{"formula": "Hf10Sb5V", "sg": "I422", "xc": "r²SCAN", "average Bader volume of Hf [Å3]": 17.7, "average Bader volume of V [Å3]": 17.7, "average Bader volume of Sb [Å3]": 28.7}
{"formula": "YbAs2O6", "sg": "P-31m", "xc": "r²SCAN", "O NQCC (absolute value) [MHz]": 6.89, "highest O NQR frequency [MHz]": 1.86}
{"formula": "C8H9CuF8N4Sb", "sg": "P4/nmm", "xc": "HSE06", "highest Cu on-site moment magnitude within atom-centered spheres [μ_B]": 0.72}
{"formula": "LaPdSi2Zn", "sg": "I-4m2", "xc": "r²SCAN", "ρλ product along the least favorable axis [×10⁻¹⁶ Ω m²]": 20.4}
{"formula": "ErAuIn", "sg": "P-62m", "xc": "r²SCAN", "average Bader volume of Er [Å3]": 16.4, "average Bader volume of Au [Å3]": 27.8, "average Bader volume of In [Å3]": 22.3}
{"formula": "Zr2AsP", "sg": "P63/mmc", "xc": "r²SCAN", "mean imaginary part of the interband dielectric function from 800 to 2500 nm": 34}
{"formula": "C12H9ClN2O4", "sg": "P-1", "xc": "r2SCAN+rVV10", "valence-band separation Ev1 − Ev2 [eV]": 0.05}
{"formula": "Ca2PdSn", "sg": "Amm2", "xc": "r²SCAN", "average Bader volume of Ca [Å3]": 16.2, "average Bader volume of Pd [Å3]": 37.1, "average Bader volume of Sn [Å3]": 41.4}
{"formula": "Co2Fe3Ti4", "sg": "P-3m1", "xc": "r²SCAN", "ε2^inter(0.5 eV)": 47, "ε2^inter(0.75 eV)": 35, "ε2^inter(1 eV)": 33, "ε2^inter(1.25 eV)": 34, "ε2^inter(1.5 eV)": 28, "ε2^inter(2 eV)": 21}
{"formula": "Sn4As2P", "sg": "I-42m", "xc": "r2SCAN+rVV10", "ΔEf [eV per atom]": 0.0}
{"formula": "F3OW", "sg": "C2/m", "xc": "r2SCAN+U+rVV10", "electron effective mass parallel to the layers [mₑ]": 0.36, "electron effective mass for density of states calculations [mₑ]": 2.7, "NC (300 K) [per cm³]": 1.1e+20, "ΔE to next CB (same spin) [eV]": 0.36, "effective mass of a hole (m*h) [mₑ]": 2.8, "in-plane effective mass of holes [mₑ]": 1.9}
{"formula": "CuF6KRb2", "sg": "I4/m", "xc": "r²SCAN", "Rb 4p orbital occupancy per atom": 6.0, "rubidium 4p band centre (filled states only, valence band top at zero) [eV]": -7.58, "K 3p orbital occupancy per atom": 6.0, "potassium 3p band centre (filled states only, valence band top at zero) [eV]": -9.87, "Cu 3d orbital occupancy per atom": 8.7, "copper 3d band centre (filled states only, valence band top at zero) [eV]": -2.98}
{"formula": "Be2Cl8RbY", "sg": "R-3", "xc": "r2SCAN+rVV10 shifted to the HSE06 gap", "photon energy at which the direct absorption coefficient reaches 1 μm⁻¹ [eV]": 5.34, "calculated optical absorption onset relative to Eg [eV]": 0.06, "photon energy at which the direct absorption coefficient reaches 10 μm⁻¹ [eV]": 6.02, "α_direct at λ = 589 nm [per μm]": 0.00, "limiting efficiency of a 0.5-micrometre-thick solar cell based on the direct absorption spectrum [%]": 0.0}
{"formula": "CrFeRh2", "sg": "Pmmm", "xc": "r²SCAN", "plasma frequency [eV]": 3.88, "rms Fermi velocity ⟨v_F²⟩^(1/2) [×10⁵ m/s]": 3.68, "ρ0 × λ [×10⁻¹⁶ Ω m²]": 12.8, "minimum unscreened plasma frequency [eV]": 3.80, "maximum Drude plasma frequency [eV]": 3.96, "ρ × λ (best axis) [×10⁻¹⁶ Ω m²]": 11.0}
{"formula": "B4MgY", "sg": "Pbam", "xc": "r²SCAN", "Y 4d orbital occupancy per atom": 2.0, "band center ε_4d − EF of occupied Y states [eV]": -3.48, "B 2p orbital occupancy per atom": 2.7, "band center ε_2p − EF of occupied B states [eV]": -3.58}
{"formula": "C6Ta5V", "sg": "C2/m", "xc": "r²SCAN", "D(EF) [per eV per atom]": 0.30}
{"formula": "C16H12CdO5", "sg": "P2/c", "xc": "r2SCAN+rVV10", "O 2p orbital occupancy per atom": 4.8, "oxygen 2p band centre (filled states only, valence band top at zero) [eV]": -4.16}
{"formula": "HfSb", "sg": "Cmcm", "xc": "r²SCAN", "D(EF) [per eV per atom]": 0.57}
{"formula": "Pd4GeAs", "sg": "Pnma", "xc": "r²SCAN", "As 4s orbital occupancy per atom": 1.7, "band center ε_4s − EF of occupied As states [eV]": -11.90, "As 4p orbital occupancy per atom": 3.4, "band center ε_4p − EF of occupied As states [eV]": -4.70}
{"formula": "Ag2HgS2Se2Si", "sg": "Fmm2", "xc": "r²SCAN", "Ag 4d orbital occupancy per atom": 9.8, "silver 4d band centre (filled states only, valence band top at zero) [eV]": -3.32, "Hg 5d orbital occupancy per atom": 10, "mercury 5d band centre (filled states only, valence band top at zero) [eV]": -6.92, "Si 3p orbital occupancy per atom": 2.2, "Se 4p orbital occupancy per atom": 4.7}
{"formula": "AgAl4Pd3Sr2", "sg": "P-4m2", "xc": "r²SCAN", "D(EF) [per eV per atom]": 0.52}
{"formula": "La5Zn3", "sg": "P4/mmm", "xc": "r²SCAN", "La–Zn nearest-neighbor distance [Å]": 3.20}
{"formula": "AlPt2Zr", "sg": "P6_3/mmc", "xc": "r²SCAN", "plasma frequency [eV]": 4.16, "rms Fermi velocity ⟨v_F²⟩^(1/2) [×10⁵ m/s]": 4.37, "ρ0 × λ [×10⁻¹⁶ Ω m²]": 14.2, "minimum unscreened plasma frequency [eV]": 3.25, "maximum Drude plasma frequency [eV]": 4.55, "ρ × λ (best axis) [×10⁻¹⁶ Ω m²]": 12.2}
{"formula": "Cl8O3P2Sn", "sg": "P-1", "xc": "r2SCAN+rVV10", "average Bader volume of Sn [Å3]": 11.3, "average Bader volume of P [Å3]": 4.4, "average Bader volume of O [Å3]": 15.6, "average Bader volume of Cl [Å3]": 31.8}